double perovskite LiLa₂RuO₆ by r2SCAN => EFG Vzz (Li) -0.042 ×10²¹ V/m², Li quadrupolar asymmetry parameter ηQ 0.55, magnitude of CQ(Li) 0.041 MHz, frequency of the uppermost Li NQR line 0.022 MHz, EFG Vzz (La) -10.2 ×10²¹ V/m², La quadrupolar asymmetry parameter ηQ 0.55
UNiC₂ in P4/nmm, no. 129 by r2SCAN => EFG Vzz (Ni) -2.77 ×10²¹ V/m², Ni quadrupolar asymmetry parameter ηQ 0.00, magnitude of CQ(Ni) 10.9 MHz, frequency of the uppermost Ni NQR line 5.43 MHz
Na₂Y₂HfS₆ in C2/m, no. 12 by r2SCAN => EFG Vzz (Hf) -5.46 ×10²¹ V/m², Hf quadrupolar asymmetry parameter ηQ 0.04, magnitude of CQ(Hf) 445 MHz, frequency of the uppermost Hf NQR line 95.2 MHz
Rh₃Si₇ in Im3̄m, no. 229 by r2SCAN => EFG Vzz (Rh) -1.59 ×10²¹ V/m², Rh quadrupolar asymmetry parameter ηQ 0.00
V₆Ge₂B in P6̄2m, no. 189 by r2SCAN => EFG Vzz (Ge) 11.5 ×10²¹ V/m², Ge quadrupolar asymmetry parameter ηQ 0.01, magnitude of CQ(Ge) 54.5 MHz, frequency of the uppermost Ge NQR line 9.09 MHz, EFG Vzz (B) -0.11 ×10²¹ V/m², B quadrupolar asymmetry parameter ηQ 0.04
K₄UO₂(PO₄)₂ in P4₂/nmc, no. 137 by r2SCAN => EFG Vzz (K) 1.47 ×10²¹ V/m², K quadrupolar asymmetry parameter ηQ 0.37, magnitude of CQ(K) 2.14 MHz, frequency of the uppermost K NQR line 1.10 MHz, EFG Vzz (U) 94.3 ×10²¹ V/m², U quadrupolar asymmetry parameter ηQ 0.00
NaSmS₂ in R3̄m, no. 166 by r2SCAN => EFG Vzz (Na) -0.064 ×10²¹ V/m², Na quadrupolar asymmetry parameter ηQ 0.00, magnitude of CQ(Na) 0.161 MHz, frequency of the uppermost Na NQR line 0.081 MHz, EFG Vzz (S) -0.034 ×10²¹ V/m², S quadrupolar asymmetry parameter ηQ 0.00
HfZrZn₂In in Amm2, no. 38 by r2SCAN => EFG Vzz (Hf) -20.4 ×10²¹ V/m², Hf quadrupolar asymmetry parameter ηQ 0.35, magnitude of CQ(Hf) 1665 MHz, frequency of the uppermost Hf NQR line 352 MHz, EFG Vzz (Zr) -7.83 ×10²¹ V/m², Zr quadrupolar asymmetry parameter ηQ 0.39